DFT results

magnesium germanium nitride (R-3m) by PBE+D2 → hole mass (harmonic mean over directions) 0.702 m_e
LiAgP2S6 (C2), (010) in-plane biaxial strain of -1.5% by PBE (remark: doubtful) → hole mass (harmonic mean over directions) 0.972 m_e
Sn2SSe (Pmn2_1) by r2SCAN → hole mass (harmonic mean over directions) 0.247 m_e
Sc3BN4 (Pm), at 3 GPa by PBEsol → hole mass (harmonic mean over directions) 0.967 m_e
lithium gallium diselenide (Ama2) by PBE → hole mass (harmonic mean over directions) 0.604 m_e, energy relative to the I-42d order 54.34 meV/atom
moissanite-6H (carborundum), uniaxial strain ε = +1% along [11-20] by GFN1-xTB (tight binding) → hole mass (harmonic mean over directions) 0.897 m_e, energy relative to the unstrained cell 1.225 meV/atom, uniaxial stress, positive in tension 3.467 GPa [measured: SiC (6H, P63mc): hole mass = 1 m_e (p-type, Hall measurements)]
BaFe2SnO6 (R3) by PBEsol → hole mass (harmonic mean over directions) 1.771 m_e, largest spin moment on one atom 3.667 μB
GaAl2N3 (P6_3mc), +3.6% [1-100]/[0001] shear strain by GLLB-SC → hole mass (harmonic mean over directions) 0.859 m_e
lithium metathioborate (P3m1), uniaxial strain ε = -1% along [0001] by r2SCAN → hole mass (harmonic mean over directions) 0.906 m_e
K3TaO8 (I-42m), (001) in-plane biaxial strain of -1.6% by r2SCAN (remark: doubtful) → hole mass (harmonic mean over directions) 3.707 m_e
BiSbSe2Te (R3m) by PBE+D3(BJ) → hole mass (harmonic mean over directions) 0.172 m_e, shear modulus (Hill average) 25.27 GPa, Young's modulus (Hill average) 62.76 GPa, elastic constant C11 87.49 GPa, elastic constant C12 22.36 GPa
NbVO5 (Cm), under an applied pressure of 4 GPa by PBE → hole mass (harmonic mean over directions) 2.096 m_e
Sn3GeS4Se4 (P-3m1) by vdW-DF (remark: doubtful: the gap is so narrow that the bands may be inverted) → hole mass (harmonic mean over directions) 0.674 m_e
plumbous oxide (Pmn2_1) by MS2 → hole mass (harmonic mean over directions) 2.592 m_e
cubic barium metatitanate (Pm-3m), (111) in-plane biaxial strain of -1% by PBE (remark: doubtful) → hole mass (harmonic mean over directions) 1.145 m_e
scandium orthoaluminate (R32), uniaxial strain ε = -2% along [0001] by vdW-DF → hole mass (harmonic mean over directions) 1.216 m_e
Sr2PbSnO6 (Fm-3m), on the lattice of Sr2TiSnO6 by PBEsol (remark: doubtful) → hole mass (harmonic mean over directions) 0.514 m_e
Ga2SeS (P-6m2) by optB88-vdW → hole mass (harmonic mean over directions) 0.280 m_e
Ba2TiSnO6 (P4/mmm), uniaxial strain ε = -1.2% along [001] by PBE (remark: doubtful) → hole mass (harmonic mean over directions) 1.150 m_e
Zn3S2Se (P3m1), (11-20) in-plane biaxial strain of +2.4% by GLLB-SC → hole mass (harmonic mean over directions) 0.384 m_e
platinum disulphide, 2D sheet by r2SCAN (remark: doubtful) → hole mass (harmonic mean over directions) 0.761 m_e
KLiO (I4/mmm) by PBEsol (remark: doubtful) → hole mass (harmonic mean over directions) 3.734 m_e
AgLiTa2O6 (Cmmm) by r2SCAN → hole mass (harmonic mean over directions) 0.974 m_e
Mg2TiSiO6 (Cm), in the unit cell of Mg2SiGeO6 by r2SCAN → hole mass (harmonic mean over directions) 3.747 m_e
MgZnO2 (P-4m2) by PBE → hole mass (harmonic mean over directions) 0.842 m_e
LuYAl2O6 (P4/mmm), on the lattice of LaYAl2O6 by PBEsol → hole mass (harmonic mean over directions) 0.745 m_e
tungsten sulfide selenide (P-6m2), (0001) in-plane biaxial strain of -2.4% by PBE+D3(BJ) → hole mass (harmonic mean over directions) 1.036 m_e, energy relative to the unstrained cell 18.81 meV/atom, mean in-plane stress, positive in tension -6.990 GPa
TaNbO5 (Pm) by r2SCAN (remark: doubtful) → hole mass (harmonic mean over directions) 2.153 m_e
Sc3InN4 (R-3m), under biaxial strain of +1.6% in the (0001) plane, other dimensions fixed by PBE → hole mass (harmonic mean over directions) 0.546 m_e, mean in-plane stress, positive in tension 7.198 GPa
ZnSnO2 (P4mm) by rev-vdW-DF2 (remark: doubtful) → hole mass (harmonic mean over directions) 1.013 m_e
ReSSe (P-1), -1% biaxial strain in the (001) plane by PBE+D3(BJ) → hole mass (harmonic mean over directions) 0.980 m_e, energy relative to the unstrained cell 3.340 meV/atom, mean in-plane stress, positive in tension -2.808 GPa
Li2SrNb2O7 (I4/mmm), (001) in-plane biaxial strain of +2% by PBE → hole mass (harmonic mean over directions) 1.798 m_e, energy relative to the unstrained cell 9.034 meV/atom, mean in-plane stress, positive in tension 5.863 GPa